crystal & space group & case & functional & remark & isotropic hyperfine parameter a(⁶⁹Ga) [MHz] & axial hyperfine coupling constant b of ⁶⁹Ga (with A∥ = a + 2b) [MHz] \\
\hline
wurtzite gallium nitride & #186 & Zn–Cd complex (Zn$_{Ga}$–Cd$_{Ga}$), charge -1, spin 1/2, about C1 symmetry, nucleus: Ga with 4 N at 1.91 to 1.95 Å, 1.91 Å from the atom with the most spin & r2SCAN on HSE06 geometries & the isotropic part lacks core polarization; in a test radical the isotropic part was over 25% off the all-electron value & -79.7 & -1.71 \\